Simulation summary

the gas-phase reaction BMe(NH2)2 → BMe(NH2) + NH2 / ωB97M-V//PBE0-D3(BJ) (remark: not checked against measurements) / bond dissociation energy at 298 K (as an enthalpy): 539.7 kJ mol⁻¹ / G(products) − G(reactants) at 298 K and 1 bar: 489 kJ mol⁻¹ / G(products) − G(reactants) at 500 K and 1 bar: 454 kJ mol⁻¹ / G(products) − G(reactants) at 700 K and 1 bar: 420 kJ mol⁻¹
polar orthorhombic (Pca21) ZrO2 with Ge on 6.25% of the cation sites and uncompensated vacancies on 1.56% of the O sites, stress-free, one quasi-random Zr30Ge2O63 cell, single domain, axis 1 the long one and 3 along the polarization as counted from fluorite / r2SCAN+rVV10 (remark: not checked against measurements) / d33: -3.2 pm/V / d31: -3.1 pm/V / d32: -3.3 pm/V / d15: -7.4 pm/V / d24: 10.9 pm/V / effective d33,f of a film clamped by its substrate, along c: -5.17 pm/V
W(CH3C(CH2)(CH3)N)((CH3)3CN)(N(CH3)2)2 adsorbed on Si-terminated tetragonal WSi2(112) / rev-vdW-DF2 / net QTAIM charge on the adsorbate: -2.32 e / change in work function due to adsorption of one adsorbate per 1.66 nm²: -1.11 eV / highest harmonic vibrational frequency of the adsorbate: 3073 1/cm
amorphous phase of In-Ga-Zn-O with 3:1:1 cation stoichiometry, In atom (with a share of the trapped electrons; neighbours O at 2.15, 2.16, 2.20, 2.22 and 2.35 Å; nearest metal Ga at 2.96 Å; 1.93 Å from the defect) at an O vacancy (charge 0; the missing O was bonded to 2 In and 1 Ga; nearest metals Ga at 1.6 Å, In at 1.9 Å, In at 2.6 Å, In at 3.5 Å and In at 3.7 Å) / DFT-r2SCAN (remark: not checked against measurements; a learned potential made the glass; it may ionize in a larger cell; with the core hole its sign may differ) / initial-state contribution to the In 1s binding energy shift from the average over In atoms in the defect-free film: -0.06 eV / defect-induced initial-state shift in the In 1s binding energy of the same atom: 0.49 eV
gas-phase dissociation 1-C6H12 → nPr + allyl, parent molecule: 1-hexene, allyl: allyl radical / B2GP-PLYP-D3(BJ)//ωB97X-D3(BJ) (remark: not checked against measurements) / BDE(0 K): 3.05 eV
La5Pb3P (space group P63/mcm), r2SCAN structure / r2SCAN with spin–orbit coupling + Boltzmann transport with a constant relaxation time (remark: the same calculation in r2SCAN missed its lab check on Hall coefficients for a constant mean free path; its Fermi surface is small, so slight doping could change this greatly; the mean Hall coefficient's sign depends on the scattering that is assumed) / weak-field ordinary Hall coefficient at 295 K with the magnetic field along the a axis: -106 ×10⁻¹⁰ m³/C / low-field ordinary Hall coefficient RH at 295 K for B ∥ c: -623 ×10⁻¹⁰ m³/C / low-field ordinary Hall constant at 295 K, averaged over field directions (positive if hole-like): -278 ×10⁻¹⁰ m³/C
the reaction HCOOH* → HCOO* + H* on Rh(111) precovered with 6.0 Cl per nm², 1.01 nm² cell / harmonic transition-state theory on optB88-vdW//rev-vdW-DF2 (remark: the same calculation in rev-vdW-DF2 missed its lab check on clean surfaces' barriers) / log10(k1/s⁻¹), forward step, T = 200 °C: 8.6 / log10(k1/s⁻¹), forward step, T = 300 °C: 9.4 / log10(k1/s⁻¹), forward step, T = 400 °C: 9.9 / log10 of the backward rate constant in site⁻¹ s⁻¹ at 300 °C and unit coverages: 7.8
Si on Hf's site in a stack of amorphous HfO2 and amorphous SiO2 between TiN(001) electrodes with 1.7 more O per nm², 3.4 Å from the electrode's outer plane at interface 1 (with the amorphous HfO2), in the amorphous HfO2, at a site bonded to 1 N + 6 O, 8.6×10¹³ per cm² / DFT-r2SCAN (remark: one site in one model) / Bader electron transfer from the defect to the electrode: -0.03 / closest-neighbor bond length of the Si atom, to O: 1.62 Å / atoms-in-molecules (AIM) net charge on the silicon atom: 3.29 e
β-Si3N4(0001) with 6.0 NH2 and 6.0 NH per nm², after replacing 0.7 NH2 per nm² by Cl, 1.50 nm² cell / HSE06//r2SCAN+rVV10 / change in the vacuum level from the unmodified surface, with potentials aligned deep in the slab: 0.29 eV
copper (Cu) (space group Fm-3m), atomic chlorine adsorbed on the (111) surface, unreconstructed, with the B step (close-packed, with a triangular microfacet), on the vicinal (332) surface with terraces 11.7 Å wide, one Cl per 7.6 Å of step, with Cl at the step, bonded to 2 Cu of the step's edge / DFT-PBEsol (remark: not checked against measurements) / energy relative to the most stable terrace site: -0.28 eV
diamond cubic Si (space group Fd-3m), Ag on Si's site, charge -1, spin 1, about C3v symmetry, nucleus: Si with 4 Si at 2.36 Å, 7.69 Å from the atom with the most spin, mean of 6 alike / DD-PBE0 on HSE06 geometries (remark: the ground state is unsure) / Voronoi atomic spin population ρ: 0.015 electrons
amorphous HfSiO4, one Ar atom / transition-state theory on PBE0-D3(BJ) on r2SCAN+rVV10 geometries (remark: not checked against measurements; a learned potential made the glass; uncertain by an order of magnitude or more; a real film may be far more permeable; in some cells the top is approximate, as no saddle converged) / log₁₀[P/(mol m⁻¹ s⁻¹ Pa⁻¹)] for the dilute gas at 25 °C, 5-cell median: -50.2 / log₁₀[P/(mol m⁻¹ s⁻¹ Pa⁻¹)] for the dilute gas at 200 °C, 5-cell median: -36.9 / log₁₀[P/(mol m⁻¹ s⁻¹ Pa⁻¹)] for the dilute gas at 400 °C, 5-cell median: -30.1 / log₁₀[P/(mol m⁻¹ s⁻¹ Pa⁻¹)] for the dilute gas at 900 °C, 5-cell median: -23.3
Si4O5N2/Si(001), O atom (bonded to 2 Si at 1.61 to 1.65 Å with an angle of 140°; 3.2 Å from the defect's centre; 0.5 Å into the amorphous Si4O5N2 from the interface) at interstitial H (charge -1; 0.7 Å into the Si from the interface) in a stack / r2SCAN ΔSCF on HSE06 geometries (remark: atoms' shifts narrowly missed their lab check; one small model of the interface) / O 1s binding energy shift relative to the average inside the defect-free amorphous Si4O5N2: -1.16 eV
the gas-phase ion-pair formation e⁻ + SiH(CF3) → SiH⁺ + CF3⁻ + e⁻ / r2SCAN-D4//ωB97X-D3(BJ) (remark: not checked against measurements) / thermochemical threshold Eth(0 K): 9.48 eV
Hf0.5Zr0.5O2, antipolar o-phase (Pbca), Ge on 6.25% of cation sites, 1.56% of O sites vacant and uncompensated, stress-free, one quasi-random Hf15Zr15Ge2O63 cell / r2SCAN+rVV10 (remark: not checked against measurements) / minimum pseudocubic lattice parameter: 5.008 Å / bpc (apc ≤ bpc ≤ cpc): 5.068 Å / pseudocubic long-axis length: 5.229 Å
CuAu-ordered GaAlAs2 (space group P-4m2), Pt on Al's site, an ordered alloy, in the growth that favours it most, with chemical potentials relative to the elements of -1.24 eV for Pt and -0.98 eV for Al / r2SCAN with HSE06 band edges (remark: not checked against measurements) / formation energy at the VBM for charge state +2: 2.19 eV / formation energy at the VBM for charge state +1: 2.29 eV / formation energy at the VBM for charge state 0: 2.74 eV / formation energy at the VBM for charge state -1: 3.63 eV / formation energy at the VBM for charge state -2: 5.19 eV / formation energy at the VBM for charge state -3: 7.17 eV
amorphous MoO3 with 4.1 OH per nm² (a model of molybdenum's native oxide), reaction O-H* + Ru(tmm)(CO)3 → O-Ru(CO)3(tmm·H)* (Ru(tmm)(CO)3 = tricarbonyl(trimethylenemethane)ruthenium) at a full inhibitor layer of 3-hexyne (bound by hexyne + H* → C6H11*; 2.7 per nm²), 1.46 nm² cell, gas at 10 Pa / transition-state theory on optB88-vdW//r2SCAN+rVV10 (remark: not checked against measurements; a structure isn't fully relaxed; from a constrained structure, not a true saddle; one patch of a glass that a learned potential made; the product can fall back, so it assumes a further step that takes 1 s; with estimated vibrations) / log10 of the net rate per site in s⁻¹ at 150 °C, ignoring competing reactions: -17.6 / log10 of the net rate per site in s⁻¹ at 250 °C, ignoring competing reactions: -16.7 / log10 of the net rate per site in s⁻¹ at 350 °C, ignoring competing reactions: -16.2
gaseous Y(SiH3)2, name: bis(silyl)yttrium / ωB97M-V//ωB97X-D3(BJ) (remark: not checked against measurements; a ground state's spin is unsure) / IE_ad: 6.21 eV
a single Cu adatom on Ta(110) with Pd in a quarter of its top layer / DFT-PBEsol (remark: the same calculation in r2SCAN+rVV10 missed its lab check on metal adatoms; the added element's arrangement is assumed) / adsorption energy relative to the free atom (negative = bound): -3.768 eV
gas-phase dissociation SiMe(OEt)2 → Si(OEt)2 + CH3 / CCSD(T)//ωB97X-D3(BJ) (remark: not checked against measurements) / BDE(0 K): 1.67 eV
gaseous TaCl4(StBu), name: (tert-butanethiolato)tetrachlorotantalum / ωB97M-V without VV10//ωB97X-D3(BJ) (remark: not checked against measurements) / α_iso (static, electronic): 26.4 Å3
wurtzite GaN with Zn on 18.8% of the cation sites and compensating vacancies on 6.25% of the N sites, stress-free, one quasi-random Ga39Zn9N45 cell / r2SCAN+rVV10 (remark: not checked against measurements) / electromechanical coupling coefficient k_t²: 2.3 %
MoO(NH)Cl4* + H* → MoO(NH)Cl3* + HCl* on the Mo/N-terminated β-Mo2N(001) surface / RPBE//rev-vdW-DF2 (remark: a much lower path may exist; only an estimate, as no saddle converged; further bonds break past the saddle) / ETS − EIS, with the reactants adsorbed separately as the initial state: 2.38 eV
wurtzite Al0.75Sc0.25N with Ga on 8.33% of the cation sites, (0001) film at +3% biaxial strain, one quasi-random Al32Sc12Ga4N48 cell, uniform polarization reversal through the layered hexagonal structure / r2SCAN+rVV10 / volume per cation site at the transition state: 20.87 Å3 / saddle-point c/a ratio: 1.317 / calculated energy gap (at the transition state): 2.16 eV
one N atom replacing one O atom in amorphous In-Zn oxide (In:Zn atomic ratio 5:1), at an O site originally bonded to In at 2.04 Å, In at 2.11 Å, In at 2.15 Å / DFT-HSE06 (remark: a learned potential made the glass; not checked against measurements, and a related check on crystals missed; one site in one model) / (-/+) defect level above the top of the valence band: 1.17 eV
bare ruthenium(0001), reaction Ru(chd)(CO)3 → C9H7O3Ru* + H* (by C-H scission; Ru(chd)(CO)3 = tricarbonyl(1,3-cyclohexadiene)ruthenium) at a full inhibitor layer of acetylacetone (enol) (bound by Hacac → C5H7O2* + ½ H2; 2.5 per nm²), less one molecule per cell,, 1.57 nm² cell / r2SCAN+rVV10 / Bader net atomic charge of the reacting Ru at the saddle point: 0.07 e / Bader net atomic charge of the reacting C at the saddle point: -0.31 e / Bader net atomic charge of the reacting H at the saddle point: -0.06 e
amorphous In-Zn-O with In:Zn = 1:3, Zn atom (bonded to 4 O; 3.90 Å from the defect) (the higher in coupling of 2 such) at an O vacancy holding one H (charge -1; as H on metal; the missing O was bonded to 1 In and 3 Zn; nearest metals Zn at 1.5 Å, Zn at 2.0 Å, Zn at 2.1 Å, In at 2.1 Å and In at 3.5 Å) / DFT-r2SCAN (remark: such values missed their lab check; a learned potential made the glass; it may ionize in a larger cell; metals trap two of the electrons, and in HSE06 such forms are almost never as stable as charge +1) / ⁶⁷Zn quadrupolar coupling constant C_Q: 20.5 MHz / asymmetry ηQ of the quadrupole coupling tensor: 0.41
an O vacancy with added Cl near the interface of amorphous HfO2 on amorphous In2O3, 2.4 Å into the amorphous In2O3 from interface 1 / TASK (remark: one site in one model; the glass itself may hold the carrier; includes a wider rearrangement of the stack; the same calculation in HSE06 missed its lab check) / E(+3/+1) − EV, with EV of amorphous In2O3: 0.13 eV
an isolated pair of neutral B and Cs atoms, lowest electronic state found, head-on collision, by centre-of-mass energy / scalar-relativistic MP2 (remark: not checked against measurements; the basis may hold a barely bound electron too tightly) / closest-approach distance at 1000 eV: 0.416 Å
nickel monosilicide (NiSi) (space group Pnma), 0.2 at.% excess Ni / r2SCAN + transition-state theory with r2SCAN vibrations (remark: this method missed its lab check on diffusion in compounds; a lower path may exist) / Ea(Df.u., ∥ b, 300 °C) for net transport of whole formula units, non-tracer: 1.39 eV / log10[Df.u. (cm² s⁻¹)] for net mass transport, not tracer diffusion, at 100 °C, ∥ b: -24.4 / log10[Df.u. (cm² s⁻¹)] for net mass transport, not tracer diffusion, at 300 °C, ∥ b: -17.5 / log10[Df.u. (cm² s⁻¹)] for net mass transport, not tracer diffusion, at 400 °C, ∥ b: -15.8 / pre-exponential factor of the net-transport (non-tracer) diffusion coefficient of whole formula units along the b axis: 5e-06 cm²/s / activation volume of the effective mass-transport diffusion coefficient of complete formula units, non-tracer, ∥ b: 0.73 atomic volumes
substrate-free Hf0.5Zr0.5O2 film with a thickness of 5 cation layers, cut parallel to the (111) plane of the polar Pca21 crystal, polar axis c, Hf and Zr in alternate planes, with 1 × (Cl⁻ added on the positive face and H⁺ added on the negative face) per 45 Å² cell / one-shot HSE06 on r2SCAN+rVV10 orbitals and geometries (remark: not checked against measurements; sensitive to the arrangement of H; the k-mesh can miss a band edge) / IE (positive polar face): 8.01 eV / VBM depth below the vacuum level of the negative polar face: 6.58 eV / EA of the positively polarized surface: 2.85 eV / electron affinity of the negative polar surface: 1.41 eV / calculated energy gap (counting any surface states): 5.16 eV
a-SiO2 (4.1 Si-CH3/nm²), O atom (in a molecule with no bond to the surface; bonded to C; accepting an H bond from O) of intact adsorbed hexafluoroacetylacetone (enol), coverage 0.69 per nm² / r2SCAN+rVV10 (remark: one small patch, and a learned potential made the glass; at best metastable, as a reacted form is lower) / r(O-C): 1.23 Å / H···A hydrogen-bond length (accepted from O): 1.69 Å / height z (z = 0 at the top heavy atom of the adsorbate-free surface): -1.6 Å